With r²SCAN, we obtain for monoclinic CaBiO2Cl (P21/m) a Vzz(Ca) of 2.68 ×10²¹ V/m², an EFG asymmetry parameter η at the Ca site of 0.76, a size of the Ca NMR quadrupolar coupling CQ of 2.64 MHz, a highest ν_NQR(Ca) of 0.531 MHz, a Vzz(Bi) of -58.6 ×10²¹ V/m² and an EFG asymmetry parameter η at the Bi site of 0.37.

With r²SCAN, we obtain for NbCr2Si6 (C222) a net magnetization of 0.00 μ_B/atom.

With r²SCAN, we obtain for tetragonal Y2ZrZn (P4/mmm) a maximum sphere-projected spin moment of 0.65 μB.

With r²SCAN, we obtain for double perovskite K2LiScF6 a shortest Sc–F distance of 2.01 Å, a shortest Li–F distance of 2.05 Å and a shortest K–F distance of 2.87 Å.